Computed values

Formula & Case & Theory & 298 K reaction entropy at 1 bar [J/(mol K)] & Zero-point energy difference (products minus reactants) [kJ mol⁻¹] \\
\hline
formation of HfF$_{3}$ and CH$_{3}$F from HfF$_{4}$ and CH$_{3}$ via gas-phase abstraction & - & ωB97X-D3(BJ) & 19.1 & 18.5 \\
gas-phase ligand exchange between Zn(C$_{2}$H$_{5}$)$_{2}$ and AlH$_{3}$ to form ZnH(C$_{2}$H$_{5}$) and AlH$_{2}$(C$_{2}$H$_{5}$) & - & ωB97X-D3(BJ) & 18.9 & 1.5 \\
gas-phase silylation Rh(acac)(cod) + SiH4 → Rh(SiH3)(cod) + Hacac & Hacac: acetylacetone (enol), acac: acetylacetonate, cod: 1,5-cyclooctadiene & ωB97X-D3(BJ) & 65.2 & 4.5 \\
gas-phase formation of Al(C$_{2}$H$_{5}$)$_{2}$(CH$_{3}$O) and C$_{2}$H$_{6}$ from Al(C$_{2}$H$_{5}$)$_{3}$ and CH$_{3}$OH by protonolysis & - & ωB97X-D3(BJ) & -6.8 & 4.0 \\
the gas-phase ligand exchange RhCl(CO)2 + SiH(CH3)3 → RhH(CO)2 + SiCl(CH3)3 & - & ωB97X-D3(BJ) & 7.3 & -4.0 \\
vapor-phase exchange reaction of HfCl$_{4}$ with SiH$_{3}$N(CH$_{3}$)$_{2}$ yielding Hf(N(CH$_{3}$)$_{2}$)Cl$_{3}$ and SiH$_{3}$Cl & - & ωB97X-D3(BJ) & 3.6 & -1.2 \\
insertion channel of the gas-phase SiF$_{2}$ + TiBr$_{4}$ reaction leading to Ti(SiBrF$_{2}$)Br$_{3}$ & - & ωB97X-D3(BJ) & -153.3 & 6.5 \\
gas-phase reaction HfCpCl3 + Si(CH3)(OSiH3)3 → Hf(CH3)CpCl2 + SiCl(OSiH3)3 & second reactant: a molecular model of a methyl; surface modeled: a low-k organosilicate & ωB97X-D3(BJ) & 22.7 & -5.7 \\